Computed values

aqueous cleavage of the Si-O bond of Si(OH)-O at a corner of the cage Si4O6, whose other corners bear H (a cluster model of SiO2) by acid hydrolysis with H3O⁺, associative attack at 1 molar etchant, with 3 more water molecules included explicitly
functional: B3LYP-D4/C-PCM
remark: this method missed its lab check; probably too high, as the hydronium must stay beside the bond
free energy difference at 25 °C between the two points that fix the ωB97M-V barrier (upper minus lower): 60.4 kJ mol⁻¹

amorphous SiO₂ on an amorphous InGaZnO₄ substrate, O atom (bonded to 1 Si at 1.67 Å and 2 In at 2.09 to 2.24 Å; 2.7 Å from the defect's centre; 0.3 Å into the amorphous SiO2 from the interface) at an O vacancy with added 2 F (charge 0; 1.3 Å into the amorphous InGaZnO4 from the interface) in a stack
functional: r2SCAN ΔSCF on HSE06 geometries
remark: atoms' shifts narrowly missed their lab check; one small model of the interface
O 1s chemical shift relative to the same atom in the absence of the defect: 0.38 eV

the gas-phase dissociation ZrCl4(NH3) → ZrCl4 + NH3
functional: PBE0-D3(BJ)//ωB97X-D3(BJ)
remark: not checked against measurements
BDE(0 K): 0.92 eV

Ru (0001), bare, RuO4 adsorbed, 1.01 nm² periodic slab model
functional: transition-state theory on rev-vdW-DF2//r2SCAN+rVV10
remark: this method missed its lab check on desorption; a lower, reacted state exists
Arrhenius Ea for molecular desorption at 250 °C: 4.02 eV
log10 of the rate coefficient for molecular desorption in s⁻¹ at 150 °C: -31.1
log10 of the rate coefficient for molecular desorption in s⁻¹ at 250 °C: -21.9
log10 of the rate coefficient for molecular desorption in s⁻¹ at 350 °C: -15.7
log10 of the rate coefficient for molecular desorption in s⁻¹ at 450 °C: -11.3

amorphous Ga2O3, Ga atom (bonded to 4 O; 2.60 Å from the defect) at interstitial H (charge -1; as H on metal; nearest metals Ga at 1.6 Å, Ga at 2.2 Å, Ga at 2.5 Å, Ga at 2.6 Å and Ga at 3.2 Å)
functional: HSE06 on r2SCAN geometries
remark: such values missed their lab check; a learned potential made the glass; usually not the lowest form at this charge; includes a lasting rearrangement of the glass
⁷¹Ga quadrupole coupling C_Q (eQV_zz/h): -15.7 MHz

gas-phase dissociation RhH(chd) → Rh(chd) + H, chd: 1,3-cyclohexadiene
functional: B2GP-PLYP-D3(BJ)//ωB97X-D3(BJ)
remark: not checked against measurements
BDE(0 K): 3.09 eV

elementary step SiHF* + * → SiF* + H* on tetragonal MoSi₂(112) with Si termination
functional: rev-vdW-DF2
remark: the surface itself rearranges
Si-H bond length in the transition state (breaking bond): 1.57 angstrom
imaginary frequency of the transition state (magnitude, rigid slab): 76 cm⁻¹
net Bader charge of the adsorbate at the transition state: -0.22 e
ZPE(TS) − ZPE(reactant state): -0.04 eV

the aqueous cleavage of the Si-N bond of Si(NH2)3-NH2 (a cluster model of silicon nitride) by HF with H3O⁺, 3 further explicit waters, etchant at 1 mol/L, its parts already together, an alternative to the lowest path found, associative path
functional: ωB97M-V/SMD//B3LYP-D4
remark: this method missed its lab check; ωB97M-V's Si-N barriers are far below those from measured etch rates
maximum Gibbs energy rise from the reactants or any minimum to a later transition state at 25 °C: 30.1 kJ mol⁻¹

gas-phase ligand exchange Ru(CH3)Cp(CO)2 + SiH2Cl2 → RuCpCl(CO)2 + SiH2ClCH3
functional: ωB97M-V//ωB97X-D3(BJ)
remark: not checked against measurements
enthalpy change of the reaction at 298 K: -15.8 kJ mol⁻¹
reaction Gibbs energy ΔrG at 100 °C and 1 bar: -19.3 kJ mol⁻¹
reaction Gibbs energy ΔrG at 200 °C and 1 bar: -20.1 kJ mol⁻¹
reaction Gibbs energy ΔrG at 300 °C and 1 bar: -20.8 kJ mol⁻¹
reaction Gibbs energy ΔrG at 400 °C and 1 bar: -21.6 kJ mol⁻¹

surface-bound SiCl₂ on PtSi (011) in the b < a < c axis setting, Si-terminated
functional: detailed balance with unit sticking on RPBE//rev-vdW-DF2
remark: the same calculation in rev-vdW-DF2 missed its lab check on binding energies
log10 k_des(200 °C) in s⁻¹: 3.2
log10 k_des(300 °C) in s⁻¹: 5.6
log10 k_des(400 °C) in s⁻¹: 7.2

5-atom rhodium nucleus on the surface of monolayer MoS₂, most stable structure located, not reacted with the substrate
functional: r2SCAN+rVV10
remark: this method missed its lab check
Eb/n relative to isolated adatoms (positive = attractive): 0.73 eV
ΔE for detaching one adatom to infinite separation on the surface: 0.90 eV
formation energy per atom relative to the bulk metal: 2.08 eV
Eb = (E_slab + n E_atom − E_cluster/slab)/n: 3.71 eV

Si(001)-(2×1):H with a single P atom directly beneath the reaction site, reaction BH3(g) + H* → BH2* + H2(g) (exchange with a surface group; the two bonds swap partners) at a surface Si atom, 2.36 nm² simulation cell
functional: rev-vdW-DF2//r2SCAN+rVV10
remark: not checked against measurements
precursor-state adsorption energy before reaction (negative = bound): -0.83 eV
reaction energy with both reactants and products at infinite separation: -0.32 eV